Calculated properties

Calculations on the reaction Si-O + HBr → Si-Br + H-O of one molecule with one Si-O bond in OSG (SiCOH) with one methyl group per three Si atoms (modeled as Si30C10O55H30) (3-bond average, typical sites) with r2SCAN on r2SCAN+rVV10 geometries (remark: barely checked against measurements; the glass is a bond-switching model; probably about 0.2 eV too low, to judge by coupled cluster on molecules; at some sites the attacked bond doesn't fully break; at some sites a higher saddle may lie on the way) yield a transition-state energy (relative to the free gas and the empty glass) of 1.81 eV and an activation barrier (from the molecule's lowest state beside the bond) of 1.69 eV. Calculations on Cl diffusion along the coincident-site Cu(111)/Al2O3(0001) heterointerface (Al-terminated α-Al2O3) (13:4 coincidence cell, rotation angle 13.9°, Al2O3 strained by -4.2% and -4.2%) with DFT-r2SCAN (remark: this method missed its lab check; an idealized interface; metastable, as the host can rebuild around the defect; the cell's two interfaces act on each other across the thin layer) yield an energy of the Cl interstitial or interstitialcy above the most stable state of Cl there of 0.81 eV.